DFT results

amorphous In-Zn oxide (In:Zn = 5:1), mean spectrum of 8 random O atoms, defect-free, quenched sample 5, 1 eV broadening, energy scale calibrated to ZnO's measured peak by r²SCAN with half a core hole (remark: such values missed their lab check; a learned potential made the glass) → onset of the O K-edge absorption (where the cross-section reaches 0.25 Mb) 531.23 eV, centroid of the O K-edge absorption (over 528 to 548 eV) 538.42 eV, peak energy of the O K-edge absorption (1st of 2 peaks) 533.9 eV, peak energy of the O K-edge absorption (2nd of 2 peaks) 539.3 eV
amorphous indium zinc oxide with an atomic In:Zn ratio of 1:5, O atom (neighbours Zn at 1.91 Å (which has 4 O), Zn at 1.99 Å (5 O), In at 2.16 Å (6 O), In at 2.28 Å (5 O)), sample 5, generated by quenching, no defect introduced, smeared by 1 eV, energy axis anchored to the peak position measured for ZnO by LAK with a full core hole on r²SCAN geometries (remark: such values missed their lab check; a learned potential made the glass) → onset of the O K-edge absorption (where the cross-section reaches 0.25 Mb) 531.79 eV, centroid of the O K-edge absorption (over 528 to 548 eV) 538.68 eV, peak energy of the O K-edge absorption (1st of 3 peaks) 533.4 eV, peak energy of the O K-edge absorption (2nd of 3 peaks) 539.4 eV, peak energy of the O K-edge absorption (3rd of 3 peaks) 541.9 eV
a-In–Ga–Zn–O with cation ratio In:Ga:Zn = 1:3:6, O atom (neighbours Zn at 1.90 Å (which has 4 O), Zn at 1.97 Å (4 O), In at 2.11 Å (6 O)), sample 8, generated by quenching, no defect introduced, smeared by 1 eV, energy axis anchored to the peak position measured for ZnO by LAK with a full core hole on r²SCAN geometries (remark: such values missed their lab check; a learned potential made the glass) → onset of the O K-edge absorption (where the cross-section reaches 0.25 Mb) 531.46 eV, centroid of the O K-edge absorption (over 528 to 548 eV) 538.16 eV, peak energy of the O K-edge absorption (the only peak) 533.4 eV
InGaZnO₄ in a low-density amorphous state at 4.75 g/cm³, O atom (of a hydroxyl; neighbours Ga at 1.87 Å (which has 4 O), Ga at 1.90 Å (4 O); H at 1.000 Å; 1.0 Å from the defect) at interstitial H (charge +1; as a hydroxyl; nearest metals Ga at 2.5 Å, Ga at 2.5 Å, Zn at 2.6 Å, In at 2.9 Å and In at 3.2 Å), broadened by 1 eV, energy scale aligned to the experimental peak of ZnO by LAK with a full core hole on r²SCAN geometries (remark: such values missed their lab check; a learned potential made the glass; the structure isn't a minimum in HSE06) → onset of the O K-edge absorption (where the cross-section reaches 0.25 Mb) 534.16 eV, centroid of the O K-edge absorption (over 528 to 548 eV) 539.72 eV, peak energy of the O K-edge absorption (the only peak) 538.9 eV
a-In–Ga–Zn–O with cation ratio In:Ga:Zn = 3:1:1, O atom (neighbours Ga at 1.89 Å (which has 5 O), Zn at 2.00 Å (4 O), In at 2.09 Å (6 O)), sample 6, generated by quenching, no defect introduced, smeared by 1 eV, energy axis anchored to the peak position measured for ZnO by r²SCAN with a full core hole (remark: such values missed their lab check; a learned potential made the glass) → onset of the O K-edge absorption (where the cross-section reaches 0.25 Mb) 531.69 eV, centroid of the O K-edge absorption (over 528 to 548 eV) 538.35 eV, peak energy of the O K-edge absorption (1st of 3 peaks) 533.8 eV, peak energy of the O K-edge absorption (2nd of 3 peaks) 536.9 eV, peak energy of the O K-edge absorption (3rd of 3 peaks) 543.7 eV
a-In–Ga–Zn–O with cation ratio In:Ga:Zn = 1:3:2, O atom (neighbours Ga at 1.91 Å (which has 4 O), Ga at 1.94 Å (5 O), Zn at 2.01 Å (4 O)), sample 8, generated by quenching, no defect introduced, smeared by 1 eV, energy axis anchored to the peak position measured for ZnO by r²SCAN with a full core hole (remark: such values missed their lab check; a learned potential made the glass) → onset of the O K-edge absorption (where the cross-section reaches 0.25 Mb) 532.20 eV, centroid of the O K-edge absorption (over 528 to 548 eV) 538.37 eV, peak energy of the O K-edge absorption (1st of 4 peaks) 534.1 eV, peak energy of the O K-edge absorption (2nd of 4 peaks) 538.4 eV, peak energy of the O K-edge absorption (3rd of 4 peaks) 540.6 eV, peak energy of the O K-edge absorption (4th of 4 peaks) 544.7 eV
Ga₂O₃ (amorphous), O atom (neighbours Ga at 1.84 Å (which has 4 O), Ga at 1.90 Å (5 O), Ga at 2.01 Å (5 O)), sample 7, generated by quenching, no defect introduced, smeared by 1 eV, energy axis anchored to the peak position measured for ZnO by LAK with a full core hole on r²SCAN geometries (remark: such values missed their lab check; a learned potential made the glass) → onset of the O K-edge absorption (where the cross-section reaches 0.25 Mb) 532.17 eV, centroid of the O K-edge absorption (over 528 to 548 eV) 539.11 eV, peak energy of the O K-edge absorption (1st of 4 peaks) 533.6 eV, peak energy of the O K-edge absorption (2nd of 4 peaks) 537.0 eV, peak energy of the O K-edge absorption (3rd of 4 peaks) 539.2 eV, peak energy of the O K-edge absorption (4th of 4 peaks) 544.8 eV
a-In–Ga–Zn–O with cation ratio In:Ga:Zn = 3:1:2, O atom (neighbours Ga at 1.87 Å (which has 4 O), Zn at 1.99 Å (4 O), Zn at 2.14 Å (4 O), Ga at 2.14 Å (5 O)), sample 5, generated by quenching, no defect introduced, smeared by 1 eV, energy axis anchored to the peak position measured for ZnO by LAK with a full core hole on r²SCAN geometries (remark: such values missed their lab check; a learned potential made the glass) → onset of the O K-edge absorption (where the cross-section reaches 0.25 Mb) 532.58 eV, centroid of the O K-edge absorption (over 528 to 548 eV) 538.27 eV, peak energy of the O K-edge absorption (1st of 4 peaks) 534.8 eV, peak energy of the O K-edge absorption (2nd of 4 peaks) 537.4 eV, peak energy of the O K-edge absorption (3rd of 4 peaks) 542.3 eV, peak energy of the O K-edge absorption (4th of 4 peaks) 546.2 eV
amorphous indium gallium oxide with an atomic In:Ga ratio of 2:1, O atom (neighbours Ga at 1.90 Å (which has 5 O), Ga at 1.91 Å (4 O), In at 2.25 Å (6 O), In at 2.43 Å (6 O); 3.97 Å from the defect) at an O vacancy (charge +2; the missing O was bonded to 1 In and 2 Ga; nearest metals Ga at 2.1 Å, In at 2.4 Å, Ga at 2.6 Å, In at 3.3 Å and In at 3.3 Å), broadened by 1 eV, energy scale aligned to the experimental peak of ZnO by LAK with a full core hole on r²SCAN geometries (remark: such values missed their lab check; a learned potential made the glass) → onset of the O K-edge absorption (where the cross-section reaches 0.25 Mb) 532.23 eV, centroid of the O K-edge absorption (over 528 to 548 eV) 538.78 eV, peak energy of the O K-edge absorption (1st of 3 peaks) 533.9 eV, peak energy of the O K-edge absorption (2nd of 3 peaks) 537.8 eV, peak energy of the O K-edge absorption (3rd of 3 peaks) 543.7 eV
a-In–Ga–Zn–O with cation ratio In:Ga:Zn = 3:2:1, O atom (neighbours Ga at 1.85 Å (which has 4 O), In at 2.21 Å (6 O), In at 2.21 Å (6 O), Ga at 2.22 Å (5 O)), sample 4, generated by quenching, no defect introduced, smeared by 1 eV, energy axis anchored to the peak position measured for ZnO by r²SCAN with a full core hole (remark: such values missed their lab check; a learned potential made the glass) → onset of the O K-edge absorption (where the cross-section reaches 0.25 Mb) 531.89 eV, centroid of the O K-edge absorption (over 528 to 548 eV) 538.64 eV, peak energy of the O K-edge absorption (1st of 3 peaks) 534.3 eV, peak energy of the O K-edge absorption (2nd of 3 peaks) 538.0 eV, peak energy of the O K-edge absorption (3rd of 3 peaks) 543.4 eV
amorphous indium gallium oxide with an atomic In:Ga ratio of 1:5, O atom (neighbours Ga at 1.87 Å (which has 4 O), Ga at 1.88 Å (4 O), Ga at 1.90 Å (4 O)), quenched structure 3 without defects, reorganized into a lower-energy form, spectrum broadened by 1 eV, energy scale aligned using the measured ZnO peak by r²SCAN with a full core hole (remark: such values missed their lab check; a learned potential made the glass) → onset of the O K-edge absorption (where the cross-section reaches 0.25 Mb) 533.07 eV, centroid of the O K-edge absorption (over 528 to 548 eV) 538.66 eV, peak energy of the O K-edge absorption (1st of 3 peaks) 534.7 eV, peak energy of the O K-edge absorption (2nd of 3 peaks) 536.2 eV, peak energy of the O K-edge absorption (3rd of 3 peaks) 538.3 eV
amorphous In-Ga-Zn oxide (In:Ga:Zn = 2:1:3), O atom (of a hydroxyl; neighbours Zn at 1.97 Å (which has 4 O), Zn at 1.97 Å (4 O), Zn at 2.10 Å (4 O); H at 0.986 Å; 0.99 Å from the defect) at interstitial H (charge +1; as a hydroxyl; nearest metals Zn at 2.4 Å, Zn at 2.5 Å, Zn at 2.6 Å, Ga at 2.9 Å and Zn at 3.2 Å), 1 eV broadening, energy scale calibrated to ZnO's measured peak by LAK with a full core hole on r²SCAN geometries (remark: such values missed their lab check; a learned potential made the glass; includes a lasting rearrangement of the glass) → onset of the O K-edge absorption (where the cross-section reaches 0.25 Mb) 534.14 eV, centroid of the O K-edge absorption (over 528 to 548 eV) 539.45 eV, peak energy of the O K-edge absorption (the only peak) 537.1 eV
a-In–Ga–Zn–O with cation ratio In:Ga:Zn = 2:2:1, O atom (of a hydroxyl; neighbours Zn at 2.04 Å (which has 5 O), In at 2.23 Å (6 O), In at 2.38 Å (7 O); H at 0.970 Å; 0.97 Å from the defect) at interstitial H (charge +1; as a hydroxyl; nearest metals In at 2.5 Å, In at 2.7 Å, In at 2.7 Å, In at 2.7 Å and Zn at 2.7 Å), broadened by 1 eV, energy scale aligned to the experimental peak of ZnO by r²SCAN with half a core hole (remark: such values missed their lab check; a learned potential made the glass; includes a lasting rearrangement of the glass) → onset of the O K-edge absorption (where the cross-section reaches 0.25 Mb) 533.64 eV, centroid of the O K-edge absorption (over 528 to 548 eV) 540.13 eV, peak energy of the O K-edge absorption (1st of 2 peaks) 535.4 eV, peak energy of the O K-edge absorption (2nd of 2 peaks) 538.5 eV
amorphous indium gallium oxide with an atomic In:Ga ratio of 3:1, O atom (neighbours Ga at 1.87 Å (which has 5 O), Ga at 1.92 Å (4 O), In at 2.33 Å (6 O), In at 2.45 Å (6 O); 1.84 Å from the defect) at an O vacancy (charge +2; the missing O was bonded to 3 In and 1 Ga; nearest metals In at 2.1 Å, Ga at 2.4 Å, In at 2.5 Å, In at 2.7 Å and Ga at 3.3 Å), broadened by 1 eV, energy scale aligned to the experimental peak of ZnO by r²SCAN with half a core hole (remark: such values missed their lab check; a learned potential made the glass) → onset of the O K-edge absorption (where the cross-section reaches 0.25 Mb) 531.98 eV, centroid of the O K-edge absorption (over 528 to 548 eV) 538.99 eV, peak energy of the O K-edge absorption (1st of 3 peaks) 534.1 eV, peak energy of the O K-edge absorption (2nd of 3 peaks) 538.9 eV, peak energy of the O K-edge absorption (3rd of 3 peaks) 542.6 eV
amorphous In-Zn oxide (In:Zn = 1:1), O atom (neighbours Zn at 1.90 Å (which has 4 O), Zn at 1.91 Å (4 O), Zn at 1.94 Å (4 O), Zn at 2.36 Å (5 O)), defect-free, quenched sample 5, 1 eV broadening, energy scale calibrated to ZnO's measured peak by r²SCAN with a full core hole (remark: such values missed their lab check; a learned potential made the glass) → onset of the O K-edge absorption (where the cross-section reaches 0.25 Mb) 532.05 eV, centroid of the O K-edge absorption (over 528 to 548 eV) 538.76 eV, peak energy of the O K-edge absorption (1st of 4 peaks) 534.7 eV, peak energy of the O K-edge absorption (2nd of 4 peaks) 538.4 eV, peak energy of the O K-edge absorption (3rd of 4 peaks) 541.3 eV, peak energy of the O K-edge absorption (4th of 4 peaks) 544.8 eV
amorphous indium zinc oxide with an atomic In:Zn ratio of 2:1, O atom (of a hydroxyl; neighbours In at 2.13 Å (which has 6 O), In at 2.16 Å (6 O); H at 0.992 Å; 0.99 Å from the defect) at interstitial H (charge +1; as a hydroxyl; nearest metals In at 2.6 Å, In at 2.7 Å, In at 3.0 Å, In at 3.1 Å and In at 3.1 Å), broadened by 1 eV, energy scale aligned to the experimental peak of ZnO by r²SCAN with a full core hole (remark: such values missed their lab check; a learned potential made the glass; includes a lasting rearrangement of the glass) → onset of the O K-edge absorption (where the cross-section reaches 0.25 Mb) 532.77 eV, centroid of the O K-edge absorption (over 528 to 548 eV) 539.38 eV, peak energy of the O K-edge absorption (1st of 2 peaks) 534.3 eV, peak energy of the O K-edge absorption (2nd of 2 peaks) 539.3 eV